Simulation summary

- K2NiP2 [Cmcm]: DFT-HSE06 theoretical band gap Eg 0.0 eV
- TlAuI3 [P21/c]: r²SCAN+rVV10 B0 17 GPa